Q: What does r²SCAN+rVV10 give for Mo(CO)6 adsorbed on chlorinated (-111) surface of monoclinic HfO2 with terminal and bridging Cl coverages of 2.3 and 6.9 nm⁻², respectively (A = 1.31 nm² per cell) (remark: includes the strain of a crowded layer)?
A: The shortest adsorbate–surface O–Cl distance (O of the adsorbate, Cl of the surface) is 3.21 angstrom and the net charge of the adsorbed molecule by Bader charge analysis is -0.01 e.